First-principles data

[PBEsol] Ca6Mg3AgAu2 intermetallic [Cmmm]: density of states within about 0.4 eV of the Fermi level = 0.727 states/eV per atom, highest zone-centre vibration of the computed cell = 195.4 cm⁻¹, energy of mixing from Ca2MgAu and Ca2MgAg in the P4/mmm structure = -1.261 meV/atom
[r2SCAN] Nb3CuAu2Zn6 [Cmmm], -3.6% uniaxial strain along [010], other dimensions held: density of states within about 0.4 eV of the Fermi level = 0.372 states/eV per atom, uniaxial stress, positive in tension = -7.467 GPa
[HSE12] MgLaY intermetallic [I4mm]: density of states within about 0.4 eV of the Fermi level = 0.912 states/eV per atom
[optB86b-vdW] yttrium zirconium phosphide Y2ZrP3 [Fmmm]: density of states within about 0.4 eV of the Fermi level = 0.286 states/eV per atom
[HSE06] Ba2NiO6Sb [Fm-3m]: density of states within about 0.4 eV of the Fermi level = 0.131 states/eV per atom
[HSEsol] Hf2NbIn intermetallic [Cmmm]: density of states within about 0.4 eV of the Fermi level = 0.724 states/eV per atom
[HSE06] CsCl-type cobalt monosilicide: density of states within about 0.4 eV of the Fermi level = 0.103 states/eV per atom, spin polarisation near the Fermi level = 45.78 %, largest spin moment on one atom = 1.085 μB
[r²SCAN+D3(BJ)-ATM] 4Hb-tantalum disulfide [P6_3/mmc], -1% biaxial strain in the (0001) plane: density of states within about 0.4 eV of the Fermi level = 0.500 states/eV per atom, energy relative to the unstrained cell = 3.098 meV/atom, mean in-plane stress, positive in tension = -2.612 GPa